the breaking of the Al-N bond in a cluster model of AlN, Al(OH)₂(H₂O)-NHAl(OH)₂(H₂O), on reaction with OH⁻ in the aqueous phase (3 further explicit waters, etchant at 1 mol/L, hydrolysis) was studied in LC-ωPBE-D3(BJ)/SMD//B3LYP-D4 (remark: this method missed its lab check; the change with temperature is unreliable; the metal has fewer neighbors than in many solids, so may react far more easily than its film; the metal may hold too few waters; ωB97M-V's barriers on metals are below measured ones; forms with a further bridge, which can be much lower, were left out), where its log10 k (Eyring, per bond, k in s⁻¹, 80 °C, 1 M etchant) equals 4.7.